Computed values

Calculations on the 24 In atoms in a-InGaZnO (In:Ga:Zn = 2:1:3) (quenched structure 5, no defects) with DFT (r2SCAN) (remark: such values missed their lab check, which had only other elements; a learned potential made the glass) yield a mean absolute ¹¹⁵In quadrupolar coupling constant C_Q over all sites of 187 MHz, a mean absolute ¹¹⁵In quadrupolar coupling constant C_Q over the 10 sites coordinated by 5 O atoms of 209 MHz and a mean absolute ¹¹⁵In quadrupolar coupling constant C_Q over the 12 sites coordinated by 6 O atoms of 160 MHz. With TASK, we obtain for Pt on Si's site near the interface of Si3N4 on Si(001) (3.9 Å into the Si from interface 1) (remark: one site in one model; shallow levels aren't counted) an equilibrium charge state at EF = E_VBM of Si of 0.00 e and a q(EF = EC), Si of -1 e. With DFT (r2SCAN), we obtain for Ti on La's site in hexagonal La2O3 (P-3m1) (net spin 1 μB at charge +2 and 0 μB at charge +1) (remark: one charge would lose its carrier to a band; the host itself traps this carrier about as well; this method missed its lab check) a (2+/+) thermodynamic transition level above the valence band edge of -0.07 eV and a (2+/+) thermodynamic transition level below the conduction band edge of 4.30 eV. With hybrid DFT (HSE06), we obtain for an O vacancy near the interface of HfO2/SiO2 on Si(001) (model 2) (2.8 Å inside a-SiO₂, from interface 3, the second interface of SiO₂ with HfO₂, at a 2-fold Si-coordinated site) (remark: one site in one model; one charge is only metastable; the carrier is trapped on other atoms nearby; its rebonding leaves an atom further out short of a bond; the defect moves or rebonds away from this site; not converged with the cell's size; this method missed its lab check; includes rebonding) a configuration-coordinate difference ΔQ between the +1 and 0 charge states of 18.9 amu^½ Å. With HSE06 at r2SCAN's lattice, we obtain for the complex formed by F replacing O and a Hf vacancy (F_O–V_Hf) in zircon-type hafnium silicate (charge -1, C1 symmetry, local vibrational mode: the 2nd highest of 3 found about its light atoms, mainly a stretch of Si-O, in a phonon gap) (remark: its lab check passed, but had no case like this) a mode frequency (harmonic) of 777 cm^-1. Calculations on gaseous TaHF4 (name: tetrafluorohydridotantalum) with binary-encounter-Bethe (BEB) theory on G0W0 levels//ωB97X-D3(BJ) (remark: not checked against measurements) yield a Maxwell-averaged electron ionisation rate coefficient ⟨σv⟩ at Te = 2 eV of 3.2e-17 m³/s, a Maxwell-averaged electron ionisation rate coefficient ⟨σv⟩ at Te = 3 eV of 4.9e-16 m³/s, a Maxwell-averaged electron ionisation rate coefficient ⟨σv⟩ at Te = 5 eV of 5.2e-15 m³/s and a Maxwell-averaged electron ionisation rate coefficient ⟨σv⟩ at Te = 10 eV of 3.9e-14 m³/s. With rev-vdW-DF2, we obtain for solid Sm(C4H14NSi2)3(thf)2 (C4H14NSi2 has SMILES C[SiH](C)[N-][SiH](C)C) (molecular crystal, space group P21/c, 4 formula units per primitive cell) a mass per unit volume of 1.319 g/cc and a unit cell dimension along the unique axis of 16.266 angstrom. With RPBE on r2SCAN geometries, we obtain for Ni diffusing by the vacancy mechanism in AlSc (Pm-3m, cubic) (occupying the Sc lattice site, associated with a missing Sc atom) (remark: not checked against measurements; the whole cell distorts, so it may depend on the cell's size; an upper bound; activation energies built on it missed their lab check) a barrier to long-range 3D migration of 1.57 eV and a highest transition-state energy among the impurity hops, referenced to the ground-state impurity–vacancy complex of 1.38 eV.